Computed values

compound  system  method  remark  mean length of the stretching bonds [Å]
α-cristobalite SiO2(101) with 4.9 single silanols per nm²  band of the O-H stretch of hydrogen-bonded OH bonded to Si (mixed with the O-H stretch of weakly hydrogen-bonded OH bonded to Hf and Si; the lower in wavenumber of 2 such; one mode per cell) at the reacting site after the step O-HfCl3* + HCOOH → O-HfCl2(O2CH)* + HCl (earlier: HfCl4 binds at O-H and loses Cl as HCl), 1.6 nm² cell  GGA-PBEsol  another conformer than in r2SCAN+rVV10; the product may have lower forms  0.990